Task: estimate the PBEsol + Boltzmann transport result for LuPdAl [#189] (remark: the same calculation in r2SCAN missed its lab check; the lattice has imaginary phonons at 295 K in one or more functionals).
Answer: a-axis phonon-limited resistivity at 373 K 49.7 μΩ·cm, electron-phonon resistivity at 373 K along [001] 21.7 μΩ·cm and ρ$_{ph}$,avg at 373 K (average over directions) 34.7 μΩ·cm

Q: What does r²SCAN + Boltzmann transport with a constant relaxation time give for Ca$_{6}$Ag$_{16}$N [#229] (r2SCAN-optimized geometry) (remark: this method missed its lab check on Hall coefficients for a constant mean free path; the mean Hall coefficient's sign depends on the scattering that is assumed)?
A: The ordinary R$_{H}$ at 295 K (low-field limit, negative if electron-like) is -1.46 ×10⁻¹⁰ m³/C.

Q: What does PBEsol ΔSCF on r²SCAN+rVV10 geometries give for a Cl atom (bonded to Si and Co of the surface; one of 2 alike) of reacted SiCl4 (split into Cl2Si (on Co) and 2 × Cl (on Co and Si)) on CoSi$_{2}$(111) (bare, Si-Co-Si termination) (coverage 0.91 × 10¹⁴ cm⁻²) (remark: not checked against measurements; other products may be lower)?
A: The Cl 2p3/2 XPS chemical shift referenced to Cl bonded to Si in the free SiCl$_{4}$ molecule after addition of the adsorbate-free surface's work function is -2.66 eV.

Q: What does rev-vdW-DF2//r²SCAN+rVV10 give for an inhibitor layer of acetylacetone (enol) (bound by Hacac + H* → C5H7O2* + H2) on Si(100)-(2×1), with one H on each dimer atom (1.18 nm² cell) (remark: r2SCAN+rVV10 missed its lab check on layers' densities and losses; this layer may not form)?
A: The coverage-dependent reaction energy per added molecule (0 to 0.8 molecules per nm²) is -0.41 eV, the coverage-dependent reaction energy per added molecule (0.8 to 1.7 molecules per nm²) is -0.39 eV, the coverage-dependent reaction energy per added molecule (1.7 to 2.5 molecules per nm²) is -0.25 eV, the coverage-dependent reaction energy per added molecule (2.5 to 3.4 molecules per nm²) is -0.19 eV and the coverage-dependent reaction energy per added molecule (3.4 to 4.2 molecules per nm²) is 0.77 eV.

Q: What does rev-vdW-DF2 give for substitutional In at the Pt site 1.0 Å below the Si-terminated PtSi(011) surface (c > a > b cell setting, In does not stay on the site when relaxed)?
A: The perpendicular height of indium measured from the outermost atoms of the clean surface is 0.78 Å, the In displacement from the ideal lattice site is 1.97 Å, the shortest In–Pt distance is 2.91 Å, the shortest In–Si distance is 3.00 Å, the partial charge on In from Bader analysis is 0.47 e and the Δr$_{max}$ (host atoms) is 0.34 Å.

Task: estimate the HSE06 on r²SCAN geometries result for an additional copper atom in the amorphous ZnSnO$_{3}$ matrix (mean over the most stable site of each cell) (remark: not checked against measurements; a learned potential made the glass).
Answer: (+2/+1) level relative to the valence band maximum 2.02 eV

Task: estimate the HSE06 on r²SCAN geometries result for a Zn atom (neighbours O at 1.89, 1.95 and 1.99 Å; nearest metal Zn at 2.89 Å; 1.95 Å from the defect) at an O vacancy (charge +1; the missing O was bonded to 1 In and 3 Zn; nearest metals Zn at 1.7 Å, Zn at 1.9 Å, In at 2.1 Å, Zn at 2.5 Å and Ga at 3.6 Å) in amorphous In-Ga-Zn oxide (In:Ga:Zn = 1:1:4) (remark: a learned potential made the glass; it may ionize in a larger cell; this form is never the stable one in HSE06).
Answer: atomic s spin population ρ$_{s}$ in the PAW sphere 0.021 electrons, p spin population ρ$_{p}$ inside the atom's PAW sphere 0.026 electrons and d contribution to the atomic spin moment inside the PAW sphere 0.009 electrons

Q: What does r²SCAN+rVV10//rev-vdW-DF2 give for adsorbed CHCH$_{2}$CCCH on Rh(211) (remark: the same calculation in rev-vdW-DF2 missed its lab check; the slab's lower magnetic state isn't used)?
A: The reaction energy of formation from gaseous CH$_{4}$ and gaseous H$_{2}$ is 5.14 eV.

Task: estimate the DFT-HSE06 result for a N self-interstitial in aluminum nitride (AlN) (charge -2, spin 1/2, about Cs symmetry, nucleus: Al with 4 N at 1.77 to 1.90 Å, 3.1 Å from the atom with the most spin) (remark: this charge is never the stable one; the sign means little, as η is near 1).
Answer: ²⁷Al C$_{Q}$ -11.0 MHz and EFG asymmetry parameter η 0.91

Q: What does PBE0-D3(BJ)//ωB97X-D3(BJ) give for dissociative electron attachment to gas-phase SiCl$_{2}$(PH$_{3}$) yielding SiCl(PH$_{3}$)⁻ + Cl (remark: not checked against measurements; a ground state's spin is unsure)?
A: The thermodynamic threshold energy at 0 K is 3.26 eV.

Q: What does RPBE//rev-vdW-DF2 give for the reaction Mo(CH2CHCH2)Cp(CO)* → Mo(CH2CHCH2)(Cp)* + CO* on Mo(321) (remark: the barrier may be too low, as DFT didn't follow the whole path)?
A: The activation barrier relative to the adsorbed reactant is 0.67 eV.

Q: What does r²SCAN+rVV10 give for SiH4 adsorbed on bare α-Al2O3(0001) (coverage 0.73 per nm², intact) (remark: at best metastable, as a reacted form is lower in r2SCAN+rVV10)?
A: The E$_{def}$(surface) is 0.10 eV, the adsorbate contribution to the deformation energy is 0.07 eV, the interaction energy between the deformed adsorbate and the deformed surface is -0.71 eV, the dispersion component of the adsorption energy from the nonlocal correlation functional is -0.17 eV, the ΔZPE_ads is 0.07 eV and the top harmonic vibrational wavenumber of the adsorbate is 2307 cm-1.

Task: estimate the DFT-PBEsol result for a rutile TiO$_{2}$/SiO$_{2}$ (001) superlattice (1 and 1 cation planes in turn, stress-free, space group Cmmm, the ideal rutile cell's axes a ≤ b) (remark: the same calculation in PBEsol on the r2SCAN+rVV10 structure missed its lab check).
Answer: clamped-ion permittivity ε$_{∞}$,a 5.27, ε^∞_bb 5.27 and high-frequency relative permittivity parallel to the c axis 6.56

Task: estimate the r²SCAN + SOC + Boltzmann transport with a constant mean free path result for L12 LaPb3 [Pm-3m] (r2SCAN structure) (remark: the same calculation in r2SCAN missed its lab check; the mean Hall coefficient's sign depends on the scattering that is assumed).
Answer: ordinary R$_{H}$ at 295 K (low-field limit, negative if electron-like) 6.51 ×10⁻¹⁰ m³/C

Q: What does PBE0-D3(BJ)//ωB97X-D3(BJ) give for gaseous NbH4 (name: niobium tetrahydride) (remark: not checked against measurements)?
A: The vertical IP is 8.39 eV, the IP_ad (cation rearranges during geometry optimization) is 7.61 eV, the E(neutral) − E(anion) with both at the neutral equilibrium geometry is 1.52 eV, the adiabatic electron affinity is 1.74 eV and the vertical detachment energy (VDE) of the anion is 1.85 eV.

Task: estimate the LC-ωPBE-D3(BJ)/SMD//B3LYP-D4 with no outer waters result for the aqueous conversion of [Fe(NH3)3(H2O)3]²⁺ (octahedral, quintet) to [Fe(NH3)3(H2O)3]²⁺ (octahedral, singlet) (remark: not checked against measurements).
Answer: standard free energy change ΔG° at 25 °C 97.1 kJ/mol

Task: estimate the r²SCAN+rVV10 result for sphalerite-structure GaN:(Zn,Nb) with 4.17 at.% Zn and 2.08 at.% Nb relative to all cations (fully relaxed Ga$_{45}$Zn$_{2}$NbN$_{48}$ supercell, one special quasi-random structure).
Answer: effective number of nearest neighbors of Ga 4.0, mean interatomic distance from Ga to its bonded neighbors 1.944 Å, effective number of nearest neighbors of Nb 4.0, mean interatomic distance from Nb to its bonded neighbors 1.947 Å, effective number of nearest neighbors of Zn 4.0 and mean interatomic distance from Zn to its bonded neighbors 2.014 Å

Q: What does PBEsol on r²SCAN+rVV10 geometries give for Y dopant on the Hf site at the 180° (100) domain wall in orthorhombic Pca2_1 HfO$_{2}$ (defect of charge -1 at (0, 0, 0) in paraelectric parent coordinates, one per 51 Å² of wall, tetragonal pattern unreversed, polar layers unshifted) (remark: not checked against measurements; uncorrected for its images' field, which can attract the wall)?
A: The absolute value of the defect energy difference between the two domains is 0.004 eV.

Q: What does DFT-r2SCAN give for Sc$_{3}$Cu$_{4}$Si$_{4}$ [#71] (structure optimized with r2SCAN, axes chosen so that c > b > a)?
A: The mean Fermi velocity v$_{F}$ is 5.78 ×10⁵ m/s.

Q: What does RPBE on rescaled r²SCAN geometries give for the substitutional-interstitial Ti-C pair (Ti on the Ru site) in ruthenium (Ru) [#194] (supercell size: 96 sites) (remark: not checked against measurements; only an order of magnitude, with no vibrational entropy)?
A: The log10 of the equilibrium association constant K = [XY]/([X][Y]) in dilute solution at 100 °C (pair and free-solute concentrations per host atom) is 6.7 and the log10 of the equilibrium association constant K = [XY]/([X][Y]) in dilute solution at 400 °C (pair and free-solute concentrations per host atom) is 4.1.

Task: estimate the r²SCAN+rVV10 result for wurtzite ZnO with Mg on 4.17% of the cation sites (stress-free, one quasi-random Zn46Mg2O48 cell).
Answer: mean Bader charge on Zn atoms 1.29 e, mean Bader charge on Mg atoms 1.74 e and mean Bader charge on O atoms -1.31 e

Task: estimate the transition-state theory on HSE06-D3(BJ)//r²SCAN+rVV10 result for the reaction SiH4(g) → SiH3* + H* (dissociative adsorption; SiH3 goes to the Ge atom and H to the Si atom) at the two atoms of one dimer (bare Si and bare Ge) on bare Si(001)-2×1 surface (lateral cell area of 2.36 nm²) (remark: r2SCAN+rVV10 missed its lab check on barriers).
Answer: lg(k/s⁻¹), adsorbed state → TS, at 800 °C 10.4 and lg(k/s⁻¹), adsorbed state → TS, at 1000 °C 10.7

Q: What does harmonic transition-state theory on RPBE//rev-vdW-DF2 give for the dissociation of adsorbed Ta(HCl)(NH) to adsorbed Ta(NH) and HCl on N-terminated ε-TaN(10-11) (remark: a lower path, on which other bonds change too, may exist; a reactant or product has no intact minimum; further bonds break past the saddle)?
A: The log10 of the forward rate constant in s⁻¹ at 200 °C is 8.1, the log10 of the forward rate constant in s⁻¹ at 300 °C is 9.0 and the log10 of the forward rate constant in s⁻¹ at 400 °C is 9.6.

Q: What does r²SCAN+rVV10 give for a free-standing ZrO$_{2}$ slab (parent phase: monoclinic P21/c, orientation: (-111), cation layers: 6) (bare, doped with 1 Ge for Zr per 44 Å² cell, dopants in the outermost cation layer) (remark: not checked against measurements)?
A: The Ge solution energy with rutile GeO$_{2}$ as reactant and monoclinic ZrO$_{2}$ as product is 0.467 eV per Ge and the change in the vacuum level difference across the slab relative to the undoped slab (surface closer to the dopants minus surface farther away) is -0.13 eV.

Task: estimate the r²SCAN+rVV10//rev-vdW-DF2 result for the sublimation Ga2(dmae)2(Me)4(s) → Ga2(dmae)2(Me)4(g) (molecular crystal, space group Pna21, hypothetical packing copied from the In analogue) (remark: the same calculation in rev-vdW-DF2 missed its lab check on differences between like compounds).
Answer: sublimation energy excluding zero-point and thermal contributions 120.8 kJ/mol and latent heat of sublimation at 298 K 116.3 kJ/mol

Task: estimate the transition-state theory on r²SCAN+rVV10 result for the etch step F2(g) → F (near the surface, with no covalent bond to it) + F (on the site's own Si), with none of the surface's bonds parted, where F isn't free, but shares its unpaired electron with O, 2.1 Å away (the first reaction of F2 near the Si-O back bond of (*O)3SiF) on α-cristobalite SiO2(101) with 4.9 single silanols per nm² (1.63 nm² cell) (remark: this method missed its lab check on barriers; a lower path may exist; a spin crossing wasn't calculated; another bond may react more easily).
Answer: log10 of the rate of passing over the activation barrier in s⁻¹ per available site, gas reactant at 1 Torr, 25 °C -14.4, log10 of the rate of passing over the activation barrier in s⁻¹ per available site, gas reactant at 1 Torr, 250 °C -6.9, log10 of the rate of passing over the activation barrier in s⁻¹ per available site, gas reactant at 1 Torr, 600 °C -2.7, log10 of the rate coefficient in s⁻¹ for crossing the activation barrier from the adsorbed state, 25 °C -8.1 and log10 of the rate coefficient in s⁻¹ for crossing the activation barrier from the adsorbed state, 250 °C 0.5

Task: estimate the DFT-HSE06 result for Cl_O in a-Ga$_{2}$O$_{3}$ (at the oxygen site with four gallium nearest neighbours at 1.86, 1.94, 2.05 and 2.08 Å prior to defect formation) (remark: a learned potential made the glass; not checked against measurements; one site in one model; the ion has left its site, so it's more like an interstitial near a neutral vacancy; includes a lasting rearrangement of the glass; a lower form of another sort isn't counted).
Answer: (+1/−1) level's depth below the conduction band minimum 0.06 eV

Task: estimate the r²SCAN+rVV10 result for La/Nb co-substituted Pca2₁ ZrO$_{2}$ (La on 6.25% of cation sites, Nb on 6.25% of cation sites) ((001) layer strained biaxially by 0%, random alloy modelled by a single Zr$_{28}$La$_{2}$Nb$_{2}$O$_{64}$ SQS, no domain walls, long axis as 1 and polarization direction as 3, fluorite taken as the nonpolar reference) (remark: not checked against measurements).
Answer: d33,f (clamped film, out-of-plane) -5.78 pm/V

Q: What does ωB97M-V//r²SCAN+rVV10 give for the reaction O-H* + Ru(EtCp)2 → O-Ru(EtCp)* + EtCpH (Ru(EtCp)2 = bis(ethylcyclopentadienyl)ruthenium) at a full inhibitor layer of acetic acid (bound by AcOH + OH* → C2H3O2* + H2O; 6.7 per nm²), less one molecule per cell, on amorphous HfO$_{2}$ with 6.7 OH/nm² (slab cell with a surface area of 1.19 nm²) (remark: not checked against measurements; a surface atom is drawn up, over an unknown barrier; an unconfirmed saddle; one patch of a glass that a learned potential made)?
A: The apparent barrier (transition state vs. separated reactants) is 2.16 eV, the activation energy from the adsorbed state is 2.93 eV and the transition-state destabilization by the inhibitor (positive if raised), inhibited minus uninhibited surface at their respective best sites is 1.25 eV.

Task: estimate the HISS result for substitutional hydrogen on an oxygen site, H_O, in amorphous indium gallium zinc oxide (In:Ga:Zn = 1:3:6) (averaged across sites) (remark: a learned potential made the glass; not checked against measurements; leaves out levels buried in the valence band, so may be too shallow; some of its traps are shallow in r2SCAN, and may ionise in a larger cell).
Answer: filled Kohn-Sham defect level relative to the conduction band minimum, charge -1 -1.66 eV

Task: estimate the rev-vdW-DF2 result for the reaction IrO(MeCp)* → Ir(MeCp)* + O* on Ir(211) (remark: this method puts whole depositions too far uphill).
Answer: reaction energy at infinite separation of the adsorbed species -0.89 eV

Q: What does scalar-relativistic CCSD(T) give for a single gas-phase pair of neutral Mg and Sr atoms (vs. E$_{cm}$, classical scattering on the repulsive part of V(r), lowest state found) (remark: not checked against measurements; less sure, as one determinant describes the pair poorly)?
A: The transport cross section at 100 eV is 3.83 Å², the transport cross section at 300 eV is 2.03 Å², the transport cross section at 1000 eV is 0.984 Å² and the transport cross section at 3000 eV is 0.449 Å².